PBEsol on HSE06 geometries gives Mn on Ga's site next to a vacancy of Ga in wurtzite GaN (P63mc) (charge +1, spin 2, about C1 symmetry, nucleus: Ga with 4 N at 1.93 to 1.96 Å, 6.11 Å from the atom with the most spin) (remark: a state with opposed spins is lower; the ground state is unsure) an e²qQ/h for ⁶⁹Ga of 10.3 MHz and a net unpaired spin inside the atomic Voronoi polyhedron of -0.001 electrons.